We ran DFT-r2SCAN on TiIrCuGa [F-43m] and found that its DOS at the Fermi level is 0.81 per eV per atom. We ran DFT-r2SCAN on TiNiSi-type TiPtGe and found that its n(Ge 4p) per atom summed over filled states is 3.2 and its barycentre of the filled part of the Ge 4p band referenced to the Fermi energy is -4.18 eV. We ran DFT-r2SCAN on Ca5In2As [I4/mcm] and found that its avg. Bader charge (Ca) is 1.28 e, its avg. Bader charge (In) is -1.88 e and its avg. Bader charge (As) is -2.27 e. When InSbSe3 [Pnma] is calculated with r2SCAN+rVV10, the n(Se 4p) per atom summed over filled states is 4.5 and the normalized first moment of the occupied Se 4p projected density of states about the VBM is -2.19 eV.